Simulation summary

At the HSE06 + spin-orbit coupling level, the InGaSb (In content 56.25%)/InAlSb (In content 18.75%) heterojunction on In0.375Ga0.625Sb(001) shows a conduction band offset ΔE_c (positive if lower in In0.5625Ga0.4375Sb) of 0.795 eV, a valence band offset ΔE_v (positive if lower in In0.1875Al0.8125Sb) of 0.422 eV, a calculated bandgap of In0.5625Ga0.4375Sb of 0.207 eV and a calculated bandgap of In0.1875Al0.8125Sb of 1.42 eV.

According to r²SCAN+rVV10, 1L-WSe2 contacted by Sb (01-12) has a W_ad (unrelaxed) of 0.342 J m-2, a vertical distance between the monolayer and the surface of 3.48 Å, a contact work function of 4.18 eV and a vacuum level shift on adding the 2D layer of 0.0362 eV.